compound & case & method & remark & result \\
\hline
clean W(110) & reaction Si2Cl6 → Si2Cl5* + Cl* at a full inhibitor layer of butanethiol (bound by BuSH → C4H9S* + ½ H2; 6.1 per nm²), less one molecule per cell,, at a gas pressure of 10 Pa, in a 1.48 nm² simulation cell & transition-state theory on optB88-vdW//r2SCAN+rVV10 & not checked against measurements; from a constrained structure, not a true saddle; other bonds change too; the inhibitors move aside, over an unknown barrier; the reference layer relaxed to a lower form; with estimated vibrations & log10(r$_{net}$ / s⁻¹) per site at 250 °C, competing reactions neglected -18.0; log10(r$_{net}$ / s⁻¹) per site at 400 °C, competing reactions neglected -14.2; log10(r$_{net}$ / s⁻¹) per site at 550 °C, competing reactions neglected -13.1 \\
bare TiN(100) surface & bis(1-dimethylamino-2-propoxo)copper adsorbed, 1.78 nm² periodic slab model & r2SCAN+rVV10 & not checked against measurements; the adsorbed molecule has a nearly broken bond & molecular E$_{ads}$, negative for exothermic adsorption -4.40 eV \\
α-cristobalite SiO2(101) with 4.9 Si-H per nm² & reaction Si-H* + RuCp2 → Si-Ru(C5H5)* + CpH (RuCp2 = bis(cyclopentadienyl)ruthenium), 1.63 nm² cell, gas at 10 Pa & transition-state theory on r2SCAN+rVV10 & this method missed its lab check on sticking probabilities & log10(r$_{net}$ / s⁻¹) per site at 150 °C, competing reactions neglected -24.2; log10(r$_{net}$ / s⁻¹) per site at 250 °C, competing reactions neglected -18.7; log10(r$_{net}$ / s⁻¹) per site at 350 °C, competing reactions neglected -15.2; log10(r$_{net}$ / s⁻¹) per site at 450 °C, competing reactions neglected -12.7 \\
amorphous HfO$_{2}$ surface with an OH density of 6.7 nm⁻² & reaction O-H* + Mo(NMe2)4 → O-Mo(NMe2)3* + HNMe2 (Mo(NMe2)4 = tetrakis(dimethylamido)molybdenum), at a gas pressure of 10 Pa, in a 1.19 nm² simulation cell & transition-state theory on ωB97M-V//r2SCAN+rVV10 & r2SCAN+rVV10 missed its lab check on sticking probabilities; a spin crossing wasn't calculated; its electronic state is in doubt; one patch of a glass that a learned potential made; the path was followed in a higher electronic state & log k$_{b}$ (base 10, backward reaction, s⁻¹) at 250 °C 4.4; log10 γ (γ = reaction probability per collision) at 250 °C 0.0 \\
clean Ru(0001) & bis(ethylcyclopentadienyl)ruthenium adsorbed on a full inhibitor layer of 1-octanethiol (bound by OctSH → C8H17S* + ½ H2; 5.7 per nm²), less one molecule per cell,, 1.57 nm² periodic slab model & transition-state theory on optB88-vdW//r2SCAN+rVV10 & not checked against measurements; the reference layer relaxed to a lower form; with estimated vibrations & log10[k$_{des}$,mol (s⁻¹)] at 150 °C 10.7; log10[k$_{des}$,mol (s⁻¹)] at 250 °C 12.2 \\
bare Cu(100) & reaction [C4H9S]* + MoCl5 → Cl* + [C4H9S]MoCl4 at a full inhibitor layer of butanethiol (bound by BuSH → C4H9S* + ½ H2; 5.9 per nm²), 1.01 nm² cell & rev-vdW-DF2//r2SCAN+rVV10 & not checked against measurements; other bonds change too & overall energy change of reaction from isolated reactants to isolated products 0.08 eV \\
a-Si$_{3}$N$_{4}$ with 4.3 NH$_{2}$/nm² and 4.3 NH/nm² & tricarbonyl(trimethylenemethane)ruthenium adsorbed on a full inhibitor layer of pinacolborane (bound by HBpin + H* → BC6H12O2* + H2; 1.7 per nm²), less one molecule per cell,, 1.16 nm² periodic slab model & HSE06-D3(BJ)//r2SCAN+rVV10 & not checked against measurements; one patch of a glass that a learned potential made; the slab has a lower form & molecular E$_{ads}$, negative for exothermic adsorption -0.88 eV \\
pristine Si–Co–Si trilayer-terminated CoSi$_{2}$(111) & reaction HfCl4 → HfCl3* + Cl* at a full inhibitor layer of aniline (bound by aniline → C6H6N* + H*; 3.6 per nm²), 1.10 nm² periodic slab model & rev-vdW-DF2//r2SCAN+rVV10 & not checked against measurements; the top may be a constrained point on the way into the layer & transition-state energy referenced to the reactants at infinite separation 0.76 eV; ΔE‡ shift of the TS level by the inhibitor (inhibited − uninhibited, best site on each) 1.56 eV \\
Al$_{2}$O$_{3}$ (amorphous, 7.2 surface F per nm²) & reaction Hf(NEtMe)4 → Hf(NEtMe)3* + NEtMe* (Hf(NEtMe)4 = tetrakis(ethylmethylamido)hafnium), 2.22 nm² periodic slab model & HSE06-D3(BJ)//r2SCAN+rVV10 & not checked against measurements; one patch of a glass that a learned potential made; the slab has a lower form & E(adsorbed products) − E(separated reactants), with the surface annealed -4.10 eV \\